When GdSc<sub>3</sub>O<sub>6</sub> (Ibca) is calculated with r2SCAN, the volume per atom is 13 Å3/atom. When Ga<sub>2</sub>Ge (Amm2) is calculated with r2SCAN, the volume per atom is 22 Å3/atom. When AgAuO·H2O (P1) (no spin) is calculated with r²SCAN+rVV10, the volume per atom is 11 Å3/atom. When SnCF<sub>8</sub> (P31m) is calculated with r²SCAN+rVV10, the volume per atom is 16 Å3/atom. We ran r2SCAN on Ti<sub>2</sub>Ta<sub>5</sub>Mn (Pn-3m) and found that its volume per atom is 17 Å3/atom. We ran r²SCAN+U on Sr<sub>2</sub>NiO<sub>4</sub> (I4/mmm) and found that its volume per atom is 13 Å3/atom. We ran r²SCAN+rVV10 on Cu<sub>3</sub>NiS<sub>5</sub> (Cmcm) and found that its volume per atom is 17 Å3/atom. We ran optB86b-vdW on Be₂I₆Pd (C2/m, no. 12) and found that its volume per atom is 34 Å3/atom.